Simulation summary

Q: What does rev-vdW-DF2 give for the band of the O-H stretch of OH bonded to Si (the higher in wavenumber of 2 such; one mode per cell) at the reacting site before the step O-SiH2I* + H2O → O-SiH2(OH)* + HI (earlier: SiH2I2 binds at O-H and loses I as HI) on α-cristobalite SiO$_{2}$(101) surface with 4.9 single silanol groups per nm² (1.6 nm² surface cell) (remark: not checked against measurements)?
A: The infrared band strength per cell for out-of-plane polarisation is 33 km/mol.

Q: What does r²SCAN give for a Co-for-Ga substitution in indium gallium zinc oxide (ZnInGaO$_{4}$) (space group R3m) (remark: this charge state isn't settled)?
A: The nearest-neighbour Co–O distance, charge state 0 is 1.87 Å and the magnitude of the Co displacement from its lattice site for defect charge 0 is 0.06 Å.

Q: What does r²SCAN+rVV10 give for the reaction MoO2Cl2 → MoO2Cl* + Cl* at a full inhibitor layer of butanethiol (bound by BuSH + OH* → C4H9S* + H2O; 3.3 per nm²), less one molecule per cell, on amorphous HfO$_{2}$ film surface with an areal OH density of 6.7/nm² (surface cell area 1.19 nm²) (remark: not checked against measurements; in the adsorbed product the ligand only bridges to the surface; one patch of a glass that a learned potential made)?
A: The reaction energy to the adsorbed products, relative to the separated reactants is -1.30 eV.

Task: estimate the LC-ωPBE-D3(BJ)/SMD//B3LYP-D4 result for the aqueous cleavage of the Si-O bond of Si(OH)2-O in the ring Si(OH)2O(SiH2O) (a cluster model of strained SiO2) by HF with H3O⁺ (1 M pre-complexed etchant, +3 explicit H2O, associative route) (remark: this method missed its lab check; the change with temperature is unreliable).
Answer: per-bond log10 TST rate (rate in s⁻¹) for 1 M preassociated etchant at T = 80 °C 5.6

Task: estimate the r²SCAN+rVV10 result for a C atom (bonded to H and 2 C; one of 4 alike) of intact adsorbed MgCp2 on clean Si(100)-p(2×2) with buckled dimers (adsorbed at a surface density of 0.85 × 10¹⁴ per cm²) (remark: partly dissociated, with a bond stretched by over 18%).
Answer: d(C–H) 1.08 Å, length of the shortest carbon–carbon bond 1.37 Å, largest bond length d(C–C) 1.47 Å and z coordinate relative to the highest non-hydrogen atom of the slab without adsorbate 2.3 Å

Q: What does RPBE//rev-vdW-DF2 give for the reaction OH* → H* + O* on Ru(10-11) (remark: not checked against measurements)?
A: The ΔE$_{rxn}$ (species adsorbed separately) is -0.60 eV.

Q: What does DD-PBE0 give for substitutional F at the O site in a-InGaZnO with In:Ga:Zn = 2:1:2 (fourfold O site in the pristine host with Zn at 2.01 Å and In at 2.08, 2.19 and 2.24 Å, E$_{F}$ = E$_{C}$, ½F$_{2}$ and ½O$_{2}$ as references) (remark: a learned potential made the glass; not checked against measurements; one site in one model)?
A: The ΔE$_{f}$ (charge +1) is -0.21 eV.

Q: What does r²SCAN+rVV10//rev-vdW-DF2 give for CCC adsorbed on Mo(110) (remark: the same calculation in rev-vdW-DF2 missed its lab check)?
A: The E$_{form}$ using CH$_{4}$ gas and H$_{2}$ gas as references is 3.59 eV.